MoVS4 (Cm), sheet, 2 layers by r²SCAN+D3(BJ) -> average distance from each atom to its closest neighbor 2.355 Å, height difference Δz between the highest and lowest atoms 8.986 Å, mean spacing of neighbouring layers 5.956 Å
Cd3HgZn2S6 (No. 156) by r²SCAN -> a 4.032 Å, c-axis lattice parameter 20.00 Å
Al5P4Sb(100) surface (No. 82), 13.3 Å film by HISS+SOC (remark: doubtful: it includes the strain energy of another functional's geometry) -> surface energy γ 1.55 J m⁻²
Pd5Zn (P-62m), neutral Pd vacancy (next to 10 Pd and 2 Zn), 36-atom cell by r²SCAN -> mean outward NN displacement Δr around the defect -0.041 Å, largest displacement magnitude among host-lattice atoms 0.074 Å
Ga3Al4P6Sb (No. 160) by r²SCAN -> a 3.932 Å, c-axis lattice parameter 67.57 Å
Ir3Co4Pt(110) surface (No. 99), 3.7 Å film by GGA-PBEsol -> magnetic moment 1.00 Bohr magnetons per atom
MgGeO3 ilmenite, Cu_Mg, 1 in 8 by GGA-PBEsol -> M_tot per cell 1 μ_B, maximum local spin moment 0.628 μ_B
SiGe (No. 2), Li_i^{0}, 32-atom cell by r²SCAN -> theoretical maximum gap around the Fermi energy 0.697 eV, theoretical energy gap between occupied and unoccupied states 0.000 eV [lab value: Si0.5Ge0.5 (alloy, amorphous): optical gap 1.43 eV (film, hydrogenated a-Si,Ge:H, about 50 at.% Ge, magnetron sputtered, Tauc plot)]
KNaSrCaBr6 (No. 146) by HSE -> theoretical energy gap 5.72 eV
chalcopyrite CdGeP2 by r²SCAN -> a 5.765 Å, c-axis lattice parameter 10.82 Å [lab value: a = 5.741, c = 10.775 Å (chalcopyrite, 298 K)]
Ti2Sn2S5Se3 (No. 8), N_S (site 3 of 4), 1 in 10 by r²SCAN -> a 12.38 Å, cell length b 7.364 Å, c-axis lattice parameter 7.038 Å, average of the 3 shortest interatomic distances from the doping site 2.047 Å, volume change per atom -2.789 %
NbRuP(010) surface (No. 62), 3.7 Å film by WC -> electronic DOS in a window of about ±0.2 eV centered on the Fermi energy 0.952 states/eV per atom
CsGaS3 (No. 14), In_Ga, 1 in 8 by GGA-PBEsol -> substitutional energy 0.65 eV
Ni6Zn2C(111) surface (No. 225), 16.6 Å film by vdW-DF2 -> electron work function 5.43 eV
Hf2ZrNb2S10 (No. 156), Bi_Nb (site 1 of 2), 1 in 6 by vdW-DF2 -> electronic DOS in a window of about ±0.4 eV centered on the Fermi energy 0.366 states/eV per atom
CuSbTe (No. 198), S_Te, 1 in 8 by r²SCAN -> electronic DOS in a window of about ±0.4 eV centered on the Fermi energy 0.490 states/eV per atom
GeSb2Te4 (R3m), Mg substituting for Ge, 1 in 4 by r²SCAN+rVV10 -> a 4.230 Å, c-axis lattice parameter 42.74 Å, average of the 3 shortest interatomic distances from the doping site 2.849 Å, volume change per atom 0.002 %
IrNi3CuAl5 (No. 99), v_Ni^{0} (next to 8 Al), 40-atom cell, from the pure elements by HSE (remark: doubtful: it includes the strain energy of another functional's geometry) -> formation energy 1.25 eV
HfRh6Sb (No. 123), C_i^{0}, 32-atom cell, from the pure elements by r²SCAN -> formation energy -0.08 eV
full-Heusler MnCo2Al, Ni_Co, 12.5% Ni by LDA -> electronic DOS in a window of about ±0.4 eV centered on the Fermi energy 0.635 states/eV per atom, spin polarisation of the electronic states near the Fermi level 54.59 %, M_tot per cell 16.79 μ_B, maximum local spin moment 2.622 μ_B
Y3Au2Al (No. 123) by LDA -> electronic DOS in a window of about ±0.4 eV centered on the Fermi energy 0.659 states/eV per atom
SrRh2Bi2 (No. 11) by GGA-PBEsol -> electronic DOS in a window of about ±0.2 eV centered on the Fermi energy 0.623 states/eV per atom
PtCoO2 delafossite, In_Co, 1 in 7 by GGA-PBEsol -> substitutional energy 0.76 eV
Mo3Al2C (No. 213), P_C, 1 in 4 by r²SCAN+D3(BJ) -> substitutional energy -0.01 eV